Computed values

transition-state theory on ωB97M-V//r²SCAN+rVV10 gives the reaction GeH4 → GeH3* + H* (opening one of the surface's Si-O bonds) on dried a-SiO2 substrate with strained Si exposed at the surface and free OH at 1.4 groups/nm² (10 Pa gas pressure, 1.45 nm² cell) (remark: r2SCAN+rVV10 missed its lab check on sticking probabilities; one patch of a glass that a learned potential made; the slab has a lower form) an Arrhenius activation energy of the surface reaction starting from the adsorbed state at 250 °C of 0.68 eV, a log10 of the rate constant from the adsorbed state in s⁻¹ at 250 °C of 4.5, a log10 of the rate constant of the reverse reaction in s⁻¹ at 250 °C of -0.5 and a lg(rf / s⁻¹) per site, reverse reaction excluded, T = 250 °C of -2.9.